Calculations on atomic Pt on a single HfSe2 sheet (1T polytype, isolated adatom) with r²SCAN+rVV10 yield a shortest distance to an Se atom at the transition state of the lowest-barrier hop of 2.35 Å, a hTS of the easiest hop (zero at the clean surface's outermost atom) of 0.24 Å, a net Bader charge at the saddle point of the lowest-energy hopping path of -0.42 e and a magnitude of the Hirshfeld atomic spin population N↑ − N↓ of the adatom at the easiest hop's saddle point of 0.00 μB.